{"compound": "CoHfO₃", "space_group": "R3̄", "method": "DFT (PBE)", "elastic constant C44 [GPa]": 37.30, "largest on-site spin moment [μB]": 2.494, "ν (Hill average)": 0.366, "speed of sound (longitudinal, polycrystalline) [km s⁻¹]": 5.210, "polycrystalline shear wave velocity [km s⁻¹]": 2.397, "elastic Debye temperature θD [K]": 354.0}
{"compound": "TeMoO₆", "space_group": "P4mm", "method": "SevenNet-l3i5 (machine-learned potential)", "elastic constant C44 [GPa]": 59.31, "ν (Hill average)": 0.218, "speed of sound (longitudinal, polycrystalline) [km s⁻¹]": 7.736, "polycrystalline shear wave velocity [km s⁻¹]": 4.643, "elastic Debye temperature θD [K]": 630.1}